formula  space group  system  theory  remark  result
Ga4AlPAs4  Cm  -  SevenNet-l3i5+D3(BJ) (machine-learned potential)  -  lowest optical phonon at the zone centre (negative if imaginary) 68.34 cm⁻¹
Mo4Te3  R-3m  -  DFT (LDA)  -  volume 19.3 Å³/atom
SiGe  R-3m  (10-10) biaxial strain, ε∥ = +3%, ε⊥ = 0  PET-OMat-S (machine-learned potential)  -  lowest optical phonon at the zone centre (negative if imaginary) 87.15 cm⁻¹
IrRhO4  Cmmm  +1.6% [001] uniaxial strain  DFT-PBEsol  -  density of states within about 0.2 eV of the Fermi level 0.510 states/eV per atom; energy relative to the unstrained cell 3.940 meV/atom; uniaxial stress, positive in tension 7.612 GPa
Zn2MgO3  Cmc2_1  biaxial ε∥ = +1.5%, (001) plane  DFT-PBEsol  doubtful: the differences between the cells may be largely numerical noise or rounding  hole mass (harmonic mean over directions) 0.735 m_e
Al2Cu5Pt  R-3m  pressurized to 6 GPa  DFT-r2SCAN  -  lattice constant a 4.095 Å; lattice constant c 20.11 Å; density 9.667 g/cm³; mean distance to the nearest neighbour 2.445 Å; shortest distance from Al to its first shell of neighbours 2.448 Å; longest distance from Al to its first shell of neighbours 2.943 Å
Ni4SiGe3  Pm  (010) biaxial strain, ε∥ = +3%, ε⊥ = 0  DFT-PBE  -  density of states within about 0.2 eV of the Fermi level 0.363 states/eV per atom; mean in-plane stress, positive in tension 7.711 GPa
Sr6CN2S  P4/mmm  -  DFT-PBEsol  -  lowest optical phonon at the zone centre (negative if imaginary) -182.6 cm⁻¹